crystal & system & theory & remark & Arrhenius activation energy of molecular desorption (250 °C) [eV] & log10 of the rate constant of molecular desorption in s⁻¹ (150 °C) & log10 of the rate constant of molecular desorption in s⁻¹ (250 °C) & log10 of the rate constant of molecular desorption in s⁻¹ (350 °C) \\
\hline
OH-terminated amorphous SiO₂ (4.1 OH nm⁻²) & bis(ethylcyclopentadienyl)ruthenium adsorbed on a full inhibitor layer of hexamethyldisilazane (bound by SiMe3(NHSiMe3) + H* → SiC3H9* + SiC3H11N; 2.8 per nm²), less one molecule per cell,, 1.45 nm² cell & transition-state theory on ωB97M-V//r2SCAN+rVV10 & not checked against measurements; one patch of a glass that a learned potential made; the slab has a lower form; with estimated vibrations & 0.72 & 9.6 & 11.3 & 12.4 \\